* In2GaTe2Se (space group Immm): PET-MAD-S 1.6 (machine-learned potential) ΔEf -0.38 eV atom⁻¹
* alpha-GeTe: r²SCAN ΔEf -0.04 eV atom⁻¹; vs measured: formation enthalpy -7.8 kcal/mol (298 K)
* Zn2Cd4SeTe5 (space group Pmm2): PET-MAD-S 1.6 (machine-learned potential) ΔEf -0.61 eV atom⁻¹
* SrCaSn2O6 (space group No. 123): r²SCAN ΔEf -2.39 eV atom⁻¹